* substitutional O at the Al site 4.2 Å below the Al/Ru-terminated RuAl(110) surface, O shifts off the site during geometry optimization: r2SCAN+rVV10 on rescaled rev-vdW-DF2 geometries (remark: the same calculation in rev-vdW-DF2 missed its lab check on pure metals; the slab may have a lower magnetic state) E_f(O_Al) referenced to H₂O(g) − H₂(g) and solid Al 4.73 eV
* Ag substituting for one Si atom at a depth of 2.5 Å in Ni/Si-terminated NiSi(111), b < a < c setting: r2SCAN+rVV10 on rescaled rev-vdW-DF2 geometries (remark: the same calculation in rev-vdW-DF2 missed its lab check on pure metals) Ag-for-Si substitution energy vs. solid silver and silicon 2.03 eV, energy of the impurity at this site relative to the same kind of site 4.9 Å deep (negative means more stable here) 0.01 eV
* As in place of one Ir atom 3.5 Å below the Si-terminated IrSi(011) surface, axes b < a < c: RPBE on rescaled rev-vdW-DF2 geometries (remark: the same calculation in rev-vdW-DF2 missed its lab check on pure metals; a whole plane shifted sideways, so it may depend on the slab's size) ΔE_sub (As from AsH₃(g) − 3/2 H₂(g), Ir to Ir(s)) 1.87 eV
* substitutional Sb at a top-layer Si site of the Si-terminated Mo₃Si(110) surface: RPBE on rescaled rev-vdW-DF2 geometries (remark: the same calculation in rev-vdW-DF2 missed its lab check on pure metals) ΔE_sub (Sb from SbH₃(g) − 3/2 H₂(g), Si to Si(s)) -1.44 eV, energy of the impurity at this site relative to the same kind of site 3.2 Å deep (negative means more stable here) -2.33 eV
* W_Mo in MoSi₂(101̄1) (hexagonal, Si termination, site depth 1.7 Å): BEEF-vdW on rescaled rev-vdW-DF2 geometries (remark: the same calculation in rev-vdW-DF2 missed its lab check on pure metals) W-for-Mo substitution energy vs. solid tungsten and molybdenum 0.50 eV, energy of the impurity at this site relative to the same kind of site 4.6 Å deep (negative means more stable here) 0.00 eV
* Pt(111) with one Pt atom 4.6 Å below the surface replaced by Mg: RPBE on rescaled rev-vdW-DF2 geometries (remark: the same calculation in rev-vdW-DF2 missed its lab check on pure metals) Mg-for-Pt substitution energy vs. solid magnesium and platinum -2.47 eV
* Ti in place of one Ru atom 2.3 Å below the stepped Ru(10-15) surface: RPBE on rescaled rev-vdW-DF2 geometries (remark: the same calculation in rev-vdW-DF2 missed its lab check on pure metals) Ti-for-Ru substitution energy vs. solid titanium and ruthenium -1.52 eV, energy of the impurity at this site relative to the same kind of site 3.9 Å deep (negative means more stable here) -0.35 eV
* single C-for-Al substitution in the surface plane of RhAl(110) with mixed Al/Rh termination, C shifts off the site during geometry optimization: RPBE on rescaled rev-vdW-DF2 geometries (remark: the same calculation in rev-vdW-DF2 missed its lab check on pure metals) substitution energy of C for Al (C referenced to gas-phase CH₄ minus 2 H₂, Al to solid Al) 5.50 eV, energy of the impurity at this site relative to the same kind of site 4.3 Å deep (negative means more stable here) -1.04 eV
* substitutional I at a top-layer Si site of the Si-terminated TaSi₂(101̄2) surface, I shifts off the site during geometry optimization: RPBE on rescaled rev-vdW-DF2 geometries (remark: the same calculation in rev-vdW-DF2 missed its lab check on pure metals) I_Si defect formation energy with chemical potentials fixed by gas-phase HI minus ½ H₂ for I and the elemental solid for Si -0.58 eV, energy of the impurity at this site relative to the same kind of site 4.2 Å deep (negative means more stable here) -4.91 eV
* substitutional molybdenum on an tungsten site in a-Ru₄₆W₂₈N₂₆, avg. over sites: RPBE on r2SCAN geometries (remark: not checked against measurements; a learned potential made the glass; only 2 sites gave a value) substitutional defect formation energy (bulk Mo and bulk W reservoirs) -0.10 eV
* Pd(100) with one top-layer Pd atom replaced by Ta: RPBE on rescaled rev-vdW-DF2 geometries (remark: the same calculation in rev-vdW-DF2 missed its lab check on pure metals) Ta-for-Pd substitution energy vs. solid tantalum and palladium -1.89 eV, energy of the impurity at this site relative to the same kind of site 3.9 Å deep (negative means more stable here) 1.12 eV
* Ta_Si in TiSi₂(111) (C54 phase, Si termination, depth 0.6 Å), c > b > a cell setting: rev-vdW-DF2 (remark: this method missed its lab check on pure metals; the clean surface is partly reconstructed) Ta-for-Si substitution energy vs. solid tantalum and silicon 2.25 eV, energy of the impurity at this site relative to the same kind of site 4.4 Å deep (negative means more stable here) 0.71 eV
* Mo(100) with one Mo atom 1.4 Å below the surface replaced by In: RPBE on rescaled rev-vdW-DF2 geometries (remark: the same calculation in rev-vdW-DF2 missed its lab check on pure metals) ΔE_sub (In from InH₃(g) − 3/2 H₂(g), Mo to Mo(s)) -0.93 eV, energy of the impurity at this site relative to the same kind of site 4.6 Å deep (negative means more stable here) -0.70 eV
* substitutional iridium on an molybdenum site in a-MoN, avg. over sites: PBEsol on r2SCAN geometries (remark: not checked against measurements; a learned potential made the glass) substitutional defect formation energy (bulk Ir and bulk Mo reservoirs) 2.08 eV
* Si-terminated ZrSi₂(021) with one Zr atom 4.6 Å below the surface replaced by Mo, axes c < a < b: RPBE on rescaled rev-vdW-DF2 geometries (remark: the same calculation in rev-vdW-DF2 missed its lab check on pure metals) Mo-for-Zr substitution energy vs. solid molybdenum and zirconium 1.76 eV
* substitutional Sn at the Al site 2.2 Å below the Al/Ir-terminated IrAl(110) surface: r2SCAN+rVV10 on rescaled rev-vdW-DF2 geometries (remark: the same calculation in rev-vdW-DF2 missed its lab check on pure metals) substitution energy referenced to solid α-Sn and solid Al 2.64 eV, energy of the impurity at this site relative to the same kind of site 4.4 Å deep (negative means more stable here) -0.40 eV
* substitutional silver on an tantalum site in a-Ta₅₀Si₂₀N₃₀, avg. over sites: PBEsol on r2SCAN geometries (remark: not checked against measurements; a learned potential made the glass) substitutional defect formation energy (bulk Ag and bulk Ta reservoirs) 2.29 eV
* substitutional Cl at the Co site 1.9 Å below the Co/Si-terminated CoSi₂(110) surface: RPBE on rescaled rev-vdW-DF2 geometries (remark: the same calculation in rev-vdW-DF2 missed its lab check on pure metals; metastable, as the impurity lies over 1 eV lower away from the site) energy to replace cobalt with chlorine, using ferromagnetic solid cobalt and gas-phase HCl minus ½ H₂ as reservoirs 4.17 eV, energy of the impurity at this site relative to the same kind of site 3.8 Å deep (negative means more stable here) -0.08 eV
* Ti in place of one Si atom 2.6 Å below the Si/Ti-terminated Ti5Si3(0001) surface: r2SCAN+rVV10 on rescaled rev-vdW-DF2 geometries (remark: the same calculation in rev-vdW-DF2 missed its lab check on pure metals; the slab may have a lower magnetic state) Ti-for-Si substitution energy vs. solid titanium and silicon 2.91 eV, energy of the impurity at this site relative to the same kind of site 5.1 Å deep (negative means more stable here) -0.33 eV
* W in place of one Si atom in the top plane of the Si-terminated MnP-type RhSi(011) surface, b < a < c setting: r2SCAN+rVV10 on rescaled rev-vdW-DF2 geometries (remark: the same calculation in rev-vdW-DF2 missed its lab check on pure metals; magnetic, but relaxed without spin) W-for-Si substitution energy vs. solid tungsten and silicon 3.99 eV
* one Ta atom filling a single Cu vacancy 1.0 Å beneath the Al-terminated (001) facet of CuAl₂ (θ): rev-vdW-DF2 (remark: this method missed its lab check on pure metals) Ta-for-Cu substitution energy vs. solid tantalum and copper 1.23 eV
* Nb(110) with one Nb atom 2.2 Å below the surface replaced by Mg: rev-vdW-DF2 (remark: this method missed its lab check on pure metals) Mg-for-Nb substitution energy vs. solid magnesium and niobium 1.10 eV, energy of the impurity at this site relative to the same kind of site 4.6 Å deep (negative means more stable here) 0.27 eV
* Al substituting for one Ti atom at a depth of 0.8 Å in Si/Ti-terminated TiSi(210), axes b < c < a: BEEF-vdW on rescaled rev-vdW-DF2 geometries (remark: the same calculation in rev-vdW-DF2 missed its lab check on pure metals) Al-for-Ti substitution energy vs. solid aluminum and titanium 1.75 eV, energy of the impurity at this site relative to the same kind of site 5.1 Å deep (negative means more stable here) -0.94 eV
* substitutional Br at the Al site 4.2 Å below the Al/Ni-terminated NiAl(110) surface: RPBE on rescaled rev-vdW-DF2 geometries (remark: the same calculation in rev-vdW-DF2 missed its lab check on pure metals) Br_Al defect formation energy with chemical potentials fixed by gas-phase HBr minus ½ H₂ for Br and the elemental solid for Al 4.77 eV
* substitutional tungsten on an ruthenium site in a-Ru₅₀Ta₅₀, avg. over sites: RPBE on r2SCAN geometries (remark: not checked against measurements; a learned potential made the glass; only 2 sites gave a value) substitutional defect formation energy (bulk W and bulk Ru reservoirs) 0.75 eV
* Sb substituting for one Si atom at a depth of 5.1 Å in Si-terminated PtSi(011), b < a < c setting: RPBE on rescaled rev-vdW-DF2 geometries (remark: the same calculation in rev-vdW-DF2 missed its lab check on pure metals) ΔE_sub (Sb from SbH₃(g) − 3/2 H₂(g), Si to Si(s)) 0.53 eV
* Si-terminated NiSi₂(111) with one Ni atom 0.7 Å below the surface replaced by S, S shifts off the site during geometry optimization: rev-vdW-DF2 (remark: this method missed its lab check on pure metals) ΔE_subst with H₂S(g) → S + H₂(g) as the S source and ferromagnetic Ni(s) as the Ni sink 0.72 eV, energy of the impurity at this site relative to the same kind of site 3.8 Å deep (negative means more stable here) -2.92 eV
* one aluminum atom incorporated at the tantalum lattice site 1.3 Å below the Al₃Ta (110) surface terminated by aluminum: rev-vdW-DF2 (remark: this method missed its lab check on pure metals) Al-for-Ta substitution energy vs. solid aluminum and tantalum 1.33 eV, energy of the impurity at this site relative to the same kind of site 4.0 Å deep (negative means more stable here) -0.55 eV
* Rh(111) with one top-layer Rh atom replaced by Sb: rev-vdW-DF2 (remark: this method missed its lab check on pure metals) ΔE_sub (Sb from SbH₃(g) − 3/2 H₂(g), Rh to Rh(s)) -3.40 eV, energy of the impurity at this site relative to the same kind of site 4.3 Å deep (negative means more stable here) -1.71 eV
* F in place of one N atom 4.3 Å below the TiN(100) surface: r2SCAN+rVV10 on rescaled rev-vdW-DF2 geometries (remark: the same calculation in rev-vdW-DF2 missed its lab check on pure metals) substitution energy (F taken from gaseous HF minus ½ H2, N returned to gaseous NH3 minus 3/2 H2) 1.73 eV
* Ta(110) with one Ta atom 2.2 Å below the surface replaced by Ni: r2SCAN+rVV10 on rescaled rev-vdW-DF2 geometries (remark: the same calculation in rev-vdW-DF2 missed its lab check on pure metals) E_sub (Ni replacing Ta, vs. solid Ta and FM solid Ni) 0.45 eV, energy of the impurity at this site relative to the same kind of site 4.6 Å deep (negative means more stable here) 0.34 eV
* single In-for-Al substitution in the surface plane of CoAl(110) with mixed Al/Co termination: rev-vdW-DF2 (remark: this method missed its lab check on pure metals) ΔE_sub (In from InH₃(g) − 3/2 H₂(g), Al to Al(s)) -1.62 eV, energy of the impurity at this site relative to the same kind of site 4.1 Å deep (negative means more stable here) -1.68 eV